First-principles data

crystal, system, functional, remark, shortest bond length Hf-O [Å], longest bond length Hf-O [Å], bond length Hf-O (to the adsorbate) [Å]
"hydroxylated monoclinic HfO2(-111), with 2.3 terminal OH and 2.3 bridging OH per nm²", "surface Hf atom (bonded to 6 O, and to O of the adsorbate; 1.8 Å below the adsorbate-free surface's top heavy atom) beside intact adsorbed HCOOH, coverage 0.76 per nm²", r2SCAN+rVV10, "at best metastable, as a reacted form is lower", 2.06, 2.24, 2.24